Calculated properties

unsupported 7-cation-layer Hf₀.₅Zr₀.₅O₂ (011) slab cleaved from the monoclinic P21/c phase, bare, with alternating planes of hafnium and zirconium | HSE06 on r2SCAN+rVV10 geometries (remark: this method missed its lab check; the k-mesh can miss a band edge) | ionisation energy (from the bulk band edge, face with the higher vacuum level): 7.40 eV | ionisation energy (from the bulk band edge, face with the lower vacuum level): 6.97 eV
a free-standing (-101) film of 8 cation layers cut from monoclinic (P21/c) HfO2, at +1.5% biaxial strain, bare | HSE06 on r2SCAN+rVV10 geometries (remark: not checked against measurements; the k-mesh can miss a band edge) | ionisation energy (mean of both faces): 7.33 eV | electron affinity (mean of both faces): 1.51 eV | computed band gap (counting any surface states): 5.82 eV
a free-standing (101) film of 2 cation layers cut from tetragonal (P42/nmc) ZrO2, indexed on a 3.6 × 3.6 × 5.2 Å cell, with 4 × (O replaced by 2 F) on each face per 45 Å² cell | HSE06 on r2SCAN+rVV10 geometries (remark: not checked against measurements; the film left that phase as it relaxed, and what it became depends on the search; the phase may yet survive in DFT; the k-mesh can miss a band edge) | ionisation energy (mean of both faces): 10.64 eV | electron affinity (mean of both faces): 4.30 eV | computed band gap (counting any surface states): 6.34 eV
free-standing (110) film of 14 cation layers cut from zinc blende (F-43m) ZnO, 4.5 x 4.5 x 4.5 Å reference cell for hkl, uncovered surfaces | one-shot HSE06 on r2SCAN+rVV10 orbitals and geometries (remark: this method missed its lab check; the k-mesh can miss a band edge) | ionisation energy (from the bulk band edge, mean of both faces): 7.23 eV